Calculated properties

elementary step CH2C(C)O* → CH2CC* + O* on the Al/Cu-terminated η2-CuAl(001) surface, with cell axes ordered b < c < a by optB88-vdW//rev-vdW-DF2 (remark: not checked against measurements) -> reaction energy at infinite separation of the adsorbed species -0.22 eV
hydroxylated monoclinic HfO2(-111) surface (2.3 terminal OH/nm², 2.3 bridging OH/nm²), C atom (in C3H8HfN; bonded to 3 H and N) of the adsorbed product of the step O-H* + (O)2Hf(NEtMe)2* → (O)3Hf(NEtMe)* + HNEtMe (earlier: Hf(NEtMe)4 binds at O-H and loses NEtMe as HNEtMe, then the grafted group loses NEtMe as HNEtMe to another O-H), adsorbed at a surface density of 0.76 × 10¹⁴ per cm² by HSE06 ΔSCF on r2SCAN+rVV10 geometries (remark: not checked against measurements; the product may have lower forms) -> carbon 1s core-electron binding-energy shift relative to C bonded to 3 H and N in gaseous Hf(NEtMe)4, averaged over 4 such atoms 0.02 eV
CF3CO* dissociation to CCF3* + O* at the (100) surface of rhodium by RPBE//rev-vdW-DF2 (remark: not checked against measurements) -> reaction energy at infinite separation of the adsorbed species -0.13 eV
CuAl2 (I4/mcm, tetragonal), randomly placed Ge atoms on Al sites, defect-to-lattice-site ratio 6.2:100, corresponding to 9% of the aluminum positions by r2SCAN on PBEsol geometries -> electronic density of states at the Fermi energy, N(EF) 0.30 states/(eV atom)
zinc-blende ZnS(110), with one H2S for each top Zn, a third of them split into SH and H, surface S atom (bonded to 2 H, and to Hf of the adsorbate; donating an H bond to S; 1.6 Å above the adsorbate-free surface's top heavy atom) beside reacted HfCl4 (turned into Cl4H2HfS (with H2S from the slab, on S and Zn)), coverage 0.82 per nm² by r2SCAN on r2SCAN+rVV10 geometries (remark: the surface is metastable, as it has a lower form; other products may be lower) -> net Bader charge of the sulfur atom in the ground state -0.13 e, q_Bader(S) with the core hole (hole charge included) -0.17 e
Ga3AlP4 (P-43m, cubic), Sc_Ga, chemically ordered alloy, elemental reservoirs (Δμi = 0 for all species) by r2SCAN with HSE06 band edges (remark: not checked against measurements) -> energy of defect formation with the Fermi level at the gap centre -0.57 eV, favored charge state for the Fermi level at the gap center 0.00 e
a-SiO2 with 4.1 surface OH sites per nm², band of the antisymmetric C-H stretch of CH3 bonded to C (mixed with the antisymmetric C-H stretch of CH3 bonded to N; 3 modes per cell) at the reacting site before the step (O)2Hf(NEtMe)2* + H2O → (O)2Hf(NEtMe)(OH)* + HNEtMe (earlier: Hf(NEtMe)4 binds at O-H and loses NEtMe as HNEtMe, then the grafted group loses NEtMe as HNEtMe to another O-H), slab model with a cell area of 1.5 nm² by r2SCAN+rVV10 (remark: not checked against measurements; one small patch, and a learned potential made the glass) -> IR intensity per cell with the field normal to the surface 3.5 km/mol
SiO2 film on (11-20)-oriented 4H-SiC, O atom (bonded to 1 C at 1.47 Å and 1 Si at 1.65 Å with an angle of 111°; 2.1 Å from the defect's centre; 0.5 Å into the amorphous SiO2 from the interface) at an O vacancy (charge +2; 0.6 Å into the amorphous SiO2 from the interface) in a stack by HSE06 ΔSCF (remark: atoms' shifts narrowly missed their lab check; one small model of the interface) -> oxygen 1s binding energy minus its average over the interior of the amorphous SiO2 lacking the defect 1.21 eV
H at an interstitial site in amorphous In-W oxide (In:W = 5:1 at. ratio) by HISS (remark: a learned potential made the glass; leaves out levels buried in the valence band) -> σ_sites of the occupied KS H level, charge -1 0.24 eV
amorphous GaZnO_x (Ga/Zn = 1/5), Zn atom (bonded to 4 O; 3.35 Å from the defect) at interstitial H (charge -1; as a hydroxyl; nearest metals Zn at 2.2 Å, Zn at 2.4 Å, Zn at 2.4 Å, Zn at 2.4 Å and Zn at 2.8 Å) by HSE06 on r2SCAN geometries (remark: such values missed their lab check; a learned potential made the glass; it may ionize in a larger cell; metals trap two of the electrons, and in HSE06 such forms are almost never as stable as charge +1; includes a lasting rearrangement of the glass) -> QCC C_Q for Zn-67 14.2 MHz
CH3CC/HfN(100) with mixed Hf/N termination by rev-vdW-DF2 -> closest C(ads)–Hf(surf) contact 2.24 angstrom, longest intra-adsorbate C-C bond length 1.49 angstrom, r(C–H) within the adsorbate 1.10 angstrom
thermal ALD of Ni on Ni(111) from Ni(dmap)2, then (CH3)2NNH2, doses: 10 Pa for 2 s then 100 Pa for 10 s, with 5 s purges, dmap: 1-dimethylamino-2-propoxide by a mean-field microkinetic model on RPBE//rev-vdW-DF2 (worse than guessing on published processes) (remark: this model missed its lab check; the model has no sink for the precursor's carbon, so any that stays limits growth; no growth of Ni; that may be false, as this functional puts deposition too far uphill) -> net Ni loading per cycle at T = 100 °C 0.00 atoms/nm², net Ni loading per cycle at T = 200 °C 0.00 atoms/nm², net Ni loading per cycle at T = 300 °C 0.00 atoms/nm², net Ni loading per cycle at T = 400 °C 0.00 atoms/nm²
a-InGaZnO (In:Ga:Zn = 2:3:1), O atom (bonded to 2 In, 1 Ga and 1 Zn; 2.47 Å from the defect) at an O vacancy holding two H (charge +2; as one H on metal and a hydroxyl; the missing O was bonded to 1 In and 2 Ga; nearest metals Ga at 1.9 Å, In at 2.1 Å, Ga at 2.5 Å, In at 3.1 Å and Ga at 3.5 Å) by HSE06 on r2SCAN geometries (remark: such values missed their lab check; a learned potential made the glass; the sign means little, as η is near 1) -> ¹⁷O QCC (C_Q) 2.34 MHz
substitutional F on the O site in amorphous Ga-Zn-O (Ga:Zn = 1:2), oxygen position formerly bound to gallium (1.77 Å) and zinc (1.90, 1.96 Å), electron chemical potential at the CBM, atomic references ½F2 and ½O2 by HISS (remark: a learned potential made the glass; not checked against measurements; one site in one model) -> defect formation energy E^f[X^q] for q = +1 -0.15 eV
body-centered tetragonal NbO2 (I41/a, tetragonal), Na_i by r2SCAN meta-GGA -> Bader charge on Na for defect charge state q = +1 0.83 e
wurtzite GaN, Li_Ga-F_N, q = 0, point group Cs by HSE06 at r2SCAN's lattice -> average Li–N bond length (3 bonds of the defect Li, 72-site supercell, single k-point) 1.977 angstrom, average F–Ga bond length (3 bonds of the defect F, 72-site supercell, single k-point) 2.142 angstrom
W2N (I41/amd), Mn on N's site by PBEsol on r2SCAN geometries (remark: not checked against measurements; the host's order may not be its lowest) -> dissolution energy of Mn with bulk Mn and N2 as reference states 4.87 eV
glassy Zr2Al2O7, reaction Zr-O + H2 → Zr-H + H-O of one molecule with one Zr-O bond, at one 2.12 Å bond chosen for a low-lying TS, where the attacked Zr has 6 O neighbors and the leaving O has 2 Al and 1 Zr, at 108° and 130° to the bond by transition-state theory on r2SCAN+rVV10 (remark: not checked against measurements; a learned potential made the glass; may be several orders of magnitude too high; the search is unsure in glasses with a metal; rough, as the saddle's unstable mode wasn't resolved; the attacked bond doesn't fully break; no tunnelling or back reaction) -> log₁₀ k (k in s⁻¹, from the reactant complex, 25 °C) 0.7, reaction rate per bond at 25 °C in equilibrium with a gas reservoir at 1 bar (log10 of the value in s⁻¹) -14.0
Ir(hfac)(CO)2 adsorbed on Ir(111) precovered with 7.4 Si per nm², 1.61 nm² cell, hfac: hexafluoroacetylacetonate by rev-vdW-DF2 (remark: this method missed its lab check on clean surfaces; the surface itself rearranges) -> adsorption energy (negative values indicate binding) -3.41 eV, ΔE_ads relative to the clean surface (positive = weaker adsorption) -0.56 eV
diffusion of the Si vacancy along the coincidence interface of tetragonal MoSi2(110) with TiN(001), matched at 6:12 surface cells, rotated by 1.7°, TiN strained by 2.7% and -3.8% by RPBE (remark: the same calculation in r2SCAN missed its lab check; an idealized interface) -> migration barrier in the easiest direction minus the bulk's, plus the segregation energy -1.20 eV
alpha-Al2O3 (R-3c), Hf on Al's site next to Zr on Al's site, charge -2 by r2SCAN meta-GGA (remark: such values missed their lab check, which had only other elements) -> defect-induced change in the 2p binding energy of one aluminum atom 2.6 Å from the center of the defect (initial-state model, relative to the perfect crystal) -1.04 eV, defect-induced change in the 2p binding energy of one aluminum atom 2.9 Å from the center of the defect (initial-state model, relative to the perfect crystal) -0.81 eV, defect-induced change in the 2p binding energy of one aluminum atom 3.0 Å from the center of the defect (initial-state model, relative to the perfect crystal) -0.94 eV, defect-induced change in the 2p binding energy of one aluminum atom 3.7 Å from the center of the defect (initial-state model, relative to the perfect crystal) -0.90 eV
uncovered (110) face of tungsten, C atom (bonded to 2 H, C and Zn, and to W of the surface) of intact adsorbed ZnEt2, adsorbed at a surface density of 0.88 × 10¹⁴ per cm² by r2SCAN ΔSCF on r2SCAN+rVV10 geometries (remark: its lab check passed, but had no case like this; at best metastable, as a reacted form is lower) -> EB(C 1s) (EF = 0, calibrated to one experimental line) 283.73 eV
amorphous In-Ga-Zn oxide (In:Ga:Zn = 2:1:1), O atom (bonded to 2 In and 1 Ga; 3.85 Å from the defect) at an O vacancy holding one H (charge -1; as H on metal; the missing O was bonded to 1 In, 1 Ga and 1 Zn; nearest metals Zn at 1.5 Å, Ga at 1.8 Å, In at 2.0 Å, Ga at 2.7 Å and Zn at 3.5 Å) by r2SCAN meta-GGA (remark: such values missed their lab check; a learned potential made the glass; the structure isn't a minimum in HSE06; it may ionize in a larger cell; metals trap two of the electrons, and in HSE06 such forms are almost never as stable as charge +1) -> ¹⁷O QCC (C_Q) -5.04 MHz, asymmetry parameter of the nuclear quadrupole interaction 0.89
beta-Si3N4 (P63/m, hexagonal), Tc_Si, charge -2, spin 1/2, about C1 symmetry, nucleus: N with 2 Si at 1.64 Å and 1 Tc at 2.05 Å, 2.05 Å from the atom with the most spin by HSE06 hybrid DFT (remark: the sign means little, as η is near 1) -> quadrupolar coupling constant CQ for nitrogen-14 -1.10 MHz, nuclear quadrupole coupling asymmetry η 0.97